Computed values

Calculations on the (42-61) twin boundary in WC-type WC with RPBE (remark: not checked against measurements; a lower structure may exist) yield a γGB of 3.764 J m-2.